According to DFT-HSE06, a neutral Al vacancy (next to 2 N) in Ga6Al2N5As3 in P1 (32-atom cell) has a D(E) averaged from about 0.4 eV below to about 0.4 eV above EF of 0.083 states/eV per atom. According to DFT-HSE06, boron incorporated on the carbon sublattice (site 1 of 2) in rhombohedral Ti8C4N3O in R-3m (sublattice concentration 1/8) has a D(E) averaged from about 0.4 eV below to about 0.4 eV above EF of 0.254 states/eV per atom. According to DFT-HSE06, tetragonal GaAu3Mg4 in P4/mmm has a D(E) averaged from about 0.4 eV below to about 0.4 eV above EF of 0.239 states/eV per atom. According to DFT-r2SCAN, zirconium incorporated on the barium sublattice in orthorhombic In2Ag2Ba in Cmme (sublattice concentration 1/6) has a D(E) averaged from about 0.4 eV below to about 0.4 eV above EF of 0.579 states/eV per atom. At the r2SCAN+rVV10 level, Hf substituting for Sr in SrPdZnGa in R3m (1 in 8) shows a D(E) averaged from about 0.4 eV below to about 0.4 eV above EF of 0.424 states/eV per atom. According to DFT-HSE06, manganese incorporated on the nickel sublattice (site 3 of 4) in rhombohedral InNi8Ca3 in R3m (4.17% Mn-doped) has a D(E) averaged from about 0.4 eV below to about 0.4 eV above EF of 0.304 states/eV per atom, a spin polarization around the Fermi energy of 7.91 %, a total spin magnetic moment of the cell of 13.95 μB and a maximum atom-resolved spin moment of 3.962 μB. According to optB88-vdW, monoclinic PdPt7Ge2Si6 in Pm has a D(E) averaged from about 0.4 eV below to about 0.4 eV above EF of 0.268 states/eV per atom. At the r2SCAN+D3(BJ)-ATM level, Zn substituting for In (site 2 of 2) in BaIrIn2 in R3m (1 in 16) shows a D(E) averaged from about 0.4 eV below to about 0.4 eV above EF of 0.531 states/eV per atom. At the DFT-PBEsol level, a neutral vacancy on the rhodium sublattice (next to 1 Co and 6 La) in rhombohedral PtCoRh2La6 in R3 (30-atom simulation cell) shows a D(E) averaged from about 0.4 eV below to about 0.4 eV above EF of 0.823 states/eV per atom. According to BEEF-vdW, palladium incorporated on the nickel sublattice (11-fold site) in orthorhombic ZnNi2Y in Pmma (12.5% Pd-doped) has a D(E) averaged from about 0.4 eV below to about 0.4 eV above EF of 0.699 states/eV per atom. At the DFT-PBEsol level, a neutral vacancy on the iron sublattice in triclinic Ni5Pt4Fe4 in P-1 (26-atom simulation cell) (remark: doubtful: it relaxed to a cell whose proportions differ from the given one's by over 8%) shows a D(E) averaged from about 0.4 eV below to about 0.4 eV above EF of 0.929 states/eV per atom, a spin polarization around the Fermi energy of -42.87 %, a total spin magnetic moment of the cell of 29.86 μB and a maximum atom-resolved spin moment of 2.979 μB. At the HSEsol level, tetragonal ZnCu3 in I4/mmm shows a D(E) averaged from about 0.4 eV below to about 0.4 eV above EF of 0.220 states/eV per atom. According to r2SCAN+SOC, tetragonal AlMoTaTi in P4mm has a D(E) averaged from about 0.4 eV below to about 0.4 eV above EF of 0.524 states/eV per atom. At the DFT-r2SCAN level, a neutral vacancy on the molybdenum sublattice in hexagonal MoNb2Zr3N6 in P-6m2 (48-atom simulation cell) shows a D(E) averaged from about 0.4 eV below to about 0.4 eV above EF of 0.407 states/eV per atom. According to DFT-PBEsol, trigonal Ni2YCaAs2 in P-3m1 has a D(E) averaged from about 0.4 eV below to about 0.4 eV above EF of 0.590 states/eV per atom, a Voigt–Reuss–Hill shear modulus of 50.50 GPa, a VRH-averaged elastic modulus E of 129.0 GPa, an elastic tensor component C11 of 207.2 GPa, an elastic tensor component C12 of 96.69 GPa and an elastic tensor component C13 of 50.58 GPa. At the DFT-PBEsol level, a neutral Hf vacancy in HfCrAlC in P-6m2 (32-atom cell) shows a D(E) averaged from about 0.4 eV below to about 0.4 eV above EF of 0.671 states/eV per atom, a spin polarization around the Fermi energy of 20.89 %, a total spin magnetic moment of the cell of 8.335 μB and a maximum atom-resolved spin moment of 1.531 μB. At the SCAN+rVV10 level, tetragonal MnYb2S4 in I41/amd (remark: 4f moments left out) shows a D(E) averaged from about 0.4 eV below to about 0.4 eV above EF of 0.001 states/eV per atom and a maximum atom-resolved spin moment of 4.368 μB. According to DFT-PBEsol, cubic InTa3 in Pm-3n has a D(E) averaged from about 0.4 eV below to about 0.4 eV above EF of 1.208 states/eV per atom, an elastic tensor component C11 of 296.4 GPa, an elastic tensor component C12 of 127.1 GPa, an elastic tensor component C44 of -4.49 GPa and a highest phonon frequency at q = 0 for the cell used in the calculation of 206.3 cm⁻¹. At the DFT-PBEsol level, hexagonal La2Cu2GeSn in P-6m2 shows a D(E) averaged from about 0.4 eV below to about 0.4 eV above EF of 0.505 states/eV per atom. At the DFT-PBEsol level, La5Pb3Se in P63/mcm shows a D(E) averaged from about 0.4 eV below to about 0.4 eV above EF of 0.790 states/eV per atom. According to r2SCAN-L, tetragonal SnNi4Y2Ge3 in P-4m2 has a D(E) averaged from about 0.4 eV below to about 0.4 eV above EF of 0.565 states/eV per atom. According to DFT-PBEsol, a neutral vacancy on the lanthanum sublattice (6-fold site) in tetragonal Al2GaLa5 in I4/mcm (32-atom simulation cell) has a D(E) averaged from about 0.4 eV below to about 0.4 eV above EF of 1.057 states/eV per atom. According to DFT-r2SCAN, monoclinic SnAu2Ag2 in Cm has a D(E) averaged from about 0.4 eV below to about 0.4 eV above EF of 0.273 states/eV per atom, a Voigt–Reuss–Hill shear modulus of 10.99 GPa, a VRH-averaged elastic modulus E of 31.71 GPa, an alloy formation enthalpy from the I4/m parent compounds Ag4Sn and Au4Sn of -47.20 meV/atom, a VRH Poisson's ratio of 0.443 and a longitudinal acoustic velocity (polycrystalline average) of 2.872 km/s. At the MS-PBEl level, cadmium incorporated on the copper sublattice in infinite-layer CuCaO2 (25% Cd-doped) shows a D(E) averaged from about 0.4 eV below to about 0.4 eV above EF of 0.138 states/eV per atom. According to DFT-r2SCAN, a neutral vacancy on the strontium sublattice (site 1 of 4) in orthorhombic Ti4Sr4O11 in Pmm2 (38-atom simulation cell) has a D(E) averaged from about 0.4 eV below to about 0.4 eV above EF of 0.151 states/eV per atom, a spin polarization around the Fermi energy of 33.92 %, a total spin magnetic moment of the cell of 1.985 μB and a maximum atom-resolved spin moment of 0.184 μB. At the DFT (LDA) level, tetragonal Nb3Ti in P4/mmm shows a D(E) averaged from about 0.4 eV below to about 0.4 eV above EF of 1.576 states/eV per atom. According to DFT-PBEsol, Hg substituting for Zn in Rh3Zn in I4/mmm (1 in 8) has a D(E) averaged from about 0.4 eV below to about 0.4 eV above EF of 0.909 states/eV per atom. At the DFT-PBEsol level, Ta substituting for Nb in A15 Nb3Al in Pm-3n (1 in 24) shows a D(E) averaged from about 0.4 eV below to about 0.4 eV above EF of 1.246 states/eV per atom. According to mBEEF, orthorhombic ordered Ta2.5Nb1.5Si3 in Amm2 has a D(E) averaged from about 0.4 eV below to about 0.4 eV above EF of 0.514 states/eV per atom. According to DFT-PBEsol, CaCuSi2 in Cmcm has a D(E) averaged from about 0.4 eV below to about 0.4 eV above EF of 0.301 states/eV per atom. According to DFT-r2SCAN, yttrium incorporated on the uranium sublattice in tetragonal ULiN2 in I41/amd (12.5% Y-doped) has a D(E) averaged from about 0.4 eV below to about 0.4 eV above EF of 0.244 states/eV per atom, a spin polarization around the Fermi energy of 92.40 %, a total spin magnetic moment of the cell of 5 μB and a maximum atom-resolved spin moment of 0.760 μB. At the DFT-HSE06 level, a neutral vacancy on the lanthanum sublattice in tetragonal Rh4LaGe2 in P42/mnm (28-atom simulation cell) shows a D(E) averaged from about 0.4 eV below to about 0.4 eV above EF of 0.415 states/eV per atom.